With harmonic transition-state theory on r2SCAN+rVV10//rev-vdW-DF2, we obtain for the reaction Ru(PhEt)(chd)* + O* → Ru(PhEt)* + cyclo[CH(O)CH2CH2CHCHCH]* on Ru(10-15) (PhEt: ethylbenzene, chd: 1,3-cyclohexadiene) (remark: the same calculation in rev-vdW-DF2 missed its lab check on barriers; an adsorbate's ring lies on the surface, and has nearly left its metal; the saddle is only one stage's, and another may be higher; the barrier may be too low, as DFT didn't follow the whole path; the barrier may be far too high, as the path may not begin at the reactant's lowest pose; the path may not begin at the reactant's pose; DFT didn't follow the whole path; the saddle is mainly another motion than the bond's breaking) a 300 °C reverse rate constant per site at unit coverages, log10(k/s⁻¹) of -8.3.
Calculations on the reaction HCOOH* → CHOH* + O* on Mo(110) precovered with 5.3 I per nm² (1.12 nm² cell) with harmonic transition-state theory on RPBE//rev-vdW-DF2 yield a 300 °C reverse rate constant per site at unit coverages, log10(k/s⁻¹) of 3.5.
Calculations on the reaction Rh(cyclo[CH2CH2CHCHCH2CHCHCH])(EtCp)* → Rh(EtCp)* + cyclo[CH2CH2CHCHCH2CHCHCH]* on Rh(100) with harmonic transition-state theory on RPBE//rev-vdW-DF2 (remark: close to its periodic image, so may depend on the cell's size; the barrier may be far too high, as the path may not begin at the reactant's lowest pose; the path may not begin at the reactant's pose; DFT didn't follow the whole path; the saddle is mainly another motion than the bond's breaking) yield a 300 °C reverse rate constant per site at unit coverages, log10(k/s⁻¹) of -6.2.
Calculations on the fragmentation of surface-bound Ni(cyclo[CCHCHCHCH])(NO) into Ni(NO) and cyclo[CCHCHCHCH] adsorbates on aluminum-terminated NiAl(100) with harmonic transition-state theory on optB88-vdW//rev-vdW-DF2 (remark: the same calculation in rev-vdW-DF2 missed its lab check on barriers; a lower path, on which other bonds change too, may exist) yield a 300 °C reverse rate constant per site at unit coverages, log10(k/s⁻¹) of 7.6.